formula & symmetry & case & functional & remark & computed band gap [eV] \\
\hline
Hg$_{3}$K$_{3}$Rb$_{3}$Te$_{2}$Se & Imm2, no. 44 & 1 GPa & hybrid DFT (HSE06) & - & 2.51 \\
CaCu2O3 & Cmmm & - & DFT (r2SCAN) & - & 0.00 \\
HgSiTe & Pmmn & on the lattice of HgSiSe & DFT (r2SCAN) & doubtful: it relaxed to a cell whose proportions differ from the given one's by over 8% & 0.00 \\
PbFeMn$_{2}$ & F-43m, no. 216 & - & PBEsol+SOC & not the ground state & 0.00 \\
PtLa$_{2}$Si$_{3}$ & Imm2, no. 44 & - & HISS & - & 0.00 \\
SrSiO$_{3}$ & Pm-3m, no. 221 & 10 GPa & DD-r²SCANH & - & 6.96 \\
Sc$_{2}$S$_{2}$Se & Immm, no. 71 & - & DFT (r2SCAN) & - & 1.58 \\
HgZnMgCl$_{6}$ & Cm, no. 8 & - & HSE06+D3(BJ) & - & 4.00 \\